decomposition of adsorbed WO2 to adsorbed WO and adsorbed O on silicon-terminated tetragonal WSi2(112) with 16.9 extra silicon atoms preadsorbed per square nanometer, slab area 1.24 × 10⁻¹⁴ cm² per cell by harmonic transition-state theory on rev-vdW-DF2 (remark: this method missed its lab check on clean surfaces' barriers; the surface itself rearranges; an adsorbed state may be short-lived; the layer has a lower arrangement that the search missed) → base-10 logarithm of the forward reaction rate constant in s⁻¹ at 200 °C 12.5, base-10 logarithm of the forward reaction rate constant in s⁻¹ at 300 °C 12.5, base-10 logarithm of the forward reaction rate constant in s⁻¹ at 400 °C 12.5
Si-O bond-breaking step in wet etching of Hf silicate by aqueous HF2⁻ (cluster model SiF3-OHf(OH)3), 3 additional explicit waters, etchant concentration 1 mol/L, associative mechanism, alternative to the lowest-energy path located by LC-ωPBE-D3(BJ)/SMD//B3LYP-D4 (remark: this method missed its lab check; the metal has fewer neighbors than in many solids, so may react far more easily than its film; the metal may hold too few waters; forms with a further bridge, which can be much lower, were left out) → Δ‡G at 25 °C (greatest increase from the reactants or any preceding local minimum) 55.4 kJ mol⁻¹
Ni_P in free-standing monolayer phosphorene by dielectric-dependent range-separated hybrid r2SCAN → stable charge state at midgap Fermi level 0.00 e, most positive thermodynamically stable charge 0.00 e, minimum stable charge state -1 e
an N dangling bond (backed by two Si and one Ga) with added F near the interface of Si3N4 on the polar faces of Al0.25Ga0.75N, 1.3 Å into the amorphous Si3N4 from interface 1, the metal face, (0001), of Al0.25Ga0.75N against Si3N4 by HSE (remark: one site in one model; the passivant doesn't stay bonded at the defect; the defect moves or rebonds away from this site) → total spin magnetic moment (q = -2) 0.00 μ_B, minimum bond length at the F atom (F–Al bond), charge state -2 1.929 Å, IAO charge of the F atom, charge state -2 -0.52 e
MoO2Cl2 adsorbed on GaN(0001) with 3/4 of the surface Ga atoms capped by H, adsorbed as the whole molecule, 0.95 per square nanometre by r2SCAN+rVV10 (remark: the slab has an unscreened polarization field; at best metastable, as a reacted form is lower in r2SCAN+rVV10; a bond of the surface opens) → shortest O(adsorbate)-Ga(surface) bond length 2.05 Å, shortest Mo(adsorbate)-H(surface) bond length 1.93 Å, largest Δd(Mo-O) on adsorption 0.051 Å, largest Δd(Mo-Cl) on adsorption 0.022 Å
non-crystalline In-Ga oxide of metal composition In:Ga = 2:1, O atom (bonded to 2 In and 1 Ga; 3.06 Å from the defect) at an O vacancy (charge 0; the missing O was bonded to 2 In and 1 Ga; nearest metals In at 1.6 Å, Ga at 1.7 Å, In at 2.6 Å, In at 3.3 Å and In at 3.6 Å) by r²SCAN (remark: such values missed their lab check; a learned potential made the glass) → ¹⁷O quadrupole coupling constant (C_Q) 4.80 MHz, electric field gradient asymmetry parameter 0.67
GaSb, rhenium replacing gallium by r2SCAN+rVV10 → minimum Re–Sb interatomic distance in charge state 0 2.58 Å, displacement of Re from the lattice site in charge state 0 0.06 Å, minimum Re–Sb interatomic distance in charge state -1 2.56 Å, displacement of Re from the lattice site in charge state -1 0.09 Å
bilayer of GaSe-type GaInSe2 (Se-Ga-In-Se from the bottom) sliding from AbbA BaaB to AbbA CbbC stacking, stacking listed bottom to top, anions in uppercase by DFT-LDA (remark: not checked against measurements) → in-plane lattice constant held at the single-layer value 3.823 Å, change in the electrostatic potential offset (upper vacuum plateau minus lower) -14.2 mV, magnitude of ΔP_2D/2 on switching (out-of-plane dipole per unit area) 0.063 pC/m, barrier to interlayer sliding starting from AbbA CbbC stacking 17.73 meV per unit cell, sliding barrier per area (out of AbbA CbbC stacking) 1.401 meV/Å², E_barrier for interlayer sliding out of AbbA BaaB stacking 15.58 meV per unit cell
the aqueous cleavage of the Ge-Ge bond of Ge(GeH3)(OH)2-GeH3 (a cluster model of germanium) by HF, no further explicit waters, etchant at 1 mol/L, direct path with no adduct by PBE0-D3(BJ)/SMD//B3LYP-D4 (remark: this method missed its lab check) → ΔG_RC relative to isolated reactants (T = 25 °C) -7.4 kJ mol⁻¹, Gibbs energy of the transition state relative to the separated reactants (Ge-F forming, Ge-Ge breaking and H transfer, 25 °C) 170.4 kJ mol⁻¹, ΔG_PC relative to isolated reactants (T = 25 °C) -19.7 kJ mol⁻¹
zinc-blende ZnS (F-43m, no. 216), platinum interstitial by DD-RSH-CAM (remark: a lower state may be missing; a further charge may be stable; this method missed its lab check) → highest stable defect charge state 2 e, lowest thermodynamically stable charge state 0.00 e
In-Ga-Zn oxide (amorphous, 2:1:2 metal atomic ratio), O atom (bonded to 2 In and 1 Zn; 2.03 Å from the defect) at interstitial H (charge -1; as a hydroxyl; nearest metals Zn at 2.4 Å, In at 2.5 Å, Zn at 2.7 Å, In at 2.9 Å and In at 3.0 Å) by r²SCAN (remark: such values missed their lab check; a learned potential made the glass; it may ionize in a larger cell; metals trap two of the electrons, and in HSE06 such forms are almost never as stable as charge +1) → ¹⁷O quadrupole coupling constant (C_Q) 5.26 MHz, electric field gradient asymmetry parameter 0.38
cleavage reaction N2H4(a) → 2 NH2(a) on the NH-covered Ir(211) facet (9.1 NH per square nanometre), slab area 1.09 × 10⁻¹⁴ cm² per cell by optB88-vdW//rev-vdW-DF2 (remark: the same calculation in rev-vdW-DF2 missed its lab check on clean surfaces' barriers; the barrier may be too high, as the path starts above the reactants' lowest state; the saddle has no imaginary mode on a rigid slab; the layer rearranges into a higher form than its reference, and a lower one may exist; the barrier may be too low, as DFT didn't follow the whole path; any barrier to entering the layer is left out) → E_a,app (from the gas-phase reactant) -0.29 eV
hydroxyl-terminated α-Al2O3(0001) (15.3 μ-OH/nm²), band of the bend of OH bonded to two Al and Ru (the lower in wavenumber of 2 such; one mode per cell) at the reacting site after the step Ru(chd)(CO)3 → Ru(chd)(CO)2* + CO (chd = 1,3-cyclohexadiene), computational cell 1.4 nm² in area by rev-vdW-DF2 (remark: such values missed their lab check in r2SCAN+rVV10; the product may have lower forms) → harmonic normal-mode frequency 841 cm⁻¹
pristine (0001) facet of β-phase Si3N4, surface Si atom (bonded to 3 N, and to Mo of the adsorbate; 0.1 Å below the adsorbate-free surface's top heavy atom) beside reacted Mo(CO)6 (split into C5MoO5 (on N and Si) and CO (on N and Si)), coverage 0.67 × 10¹⁴ cm⁻² by r2SCAN+rVV10 (remark: the surface is metastable, as it has a lower form; other products may be lower) → Si-N bond length (min) 1.76 Å, longest Si–N bond length 1.83 Å, interatomic distance of the Si-Mo bond (substrate to adsorbate) 2.51 Å
gas-phase dissociative electron attachment e⁻ + La(NH2)(OEt)2 → La(NH2)(OEt) + OEt⁻ by PBE0-D3(BJ)//ωB97X-D3(BJ) (remark: not checked against measurements) → E_th (thermochemical, 0 K) 2.98 eV
pristine monoclinic HfO2(-111), C atom (in C9H17HfN2; bonded to H, 2 C and Hf; one of 5 alike) of the adsorbed product of the step HfCp(NMe2)3 → Hf(C5H5)(NMe2)2* + NMe2*, coverage 0.76 × 10¹⁴ cm⁻² by r2SCAN ΔSCF on r2SCAN+rVV10 geometries (remark: not checked against measurements; the product may have lower forms) → C 1s binding energy shift relative to C bonded to H, 2 C and Hf in gas-phase HfCp(NMe2)3 0.04 eV